With DFT-r2SCAN, we obtain for Cu2 Ge1 Mn1 S4 in #31 an average electron effective mass of 1.16 mₑ.
Calculations on ordered AlAs0.75P0.25 in #215 with DFT-PBEsol yield an average electron effective mass of 0.30 mₑ.
Calculations on a free-standing 2D crystal of Mo1 Se3 Te1 W1 with DFT-PBE yield an average electron effective mass of 0.46 mₑ.
Calculations on Cl4 Li10 N1 P1 in #6 with DFT-PBE yield an average electron effective mass of 0.44 mₑ.
Calculations on ordered Cd0.8Hg0.2Te in #160 with PW91 yield an average electron effective mass of 0.04 mₑ.
Calculations on Al1 Cu3 In2 O6 in #12 with DFT-PBEsol yield an average electron effective mass of 0.54 mₑ.
With r²SCAN+D3(BJ), we obtain for a free-standing 2D crystal of ordered Hf0.4Zr0.6S2 in #12 (1-layer) (remark: doubtful: differences from other cells or methods may come from unequal k-meshes, smearings or other settings) an average electron effective mass of 0.54 mₑ.
With DFT-PBEsol, we obtain for Al1 Ga6 In1 O12 in #1 an average electron effective mass of 0.24 mₑ.
Calculations on Al1 As2 In3 P2 in #42 with PBE+D4 yield an average electron effective mass of 0.05 mₑ.
With DFT-PBE, we obtain for Al2 Ga1 In1 O6 in #146 an average electron effective mass of 0.28 mₑ.
Calculations on Bi2 Sb1 Sc1 Se2 Te4 in #6 with MS2 (remark: doubtful) yield an average electron effective mass of 0.37 mₑ.
With DFT-PBEsol, we obtain for Al4 As1 O16 P3 in #82 an average electron effective mass of 0.80 mₑ.